DFT results

Q: What does r²SCAN give for ZnAlAsS (R3m)?
A: The electron effective mass for density of states calculations is 0.20 m_e, the hole DOS mass is 1.30 m_e, the minimum energy separation to the next conduction band for states near the CBM is 1.49 eV, the lightest principal electron mass is 0.20 m_e, the largest principal value of the conduction-band effective mass tensor is 0.22 m_e and the energy of the lowest opposite-spin conduction state above the conduction band minimum is 0.00 eV.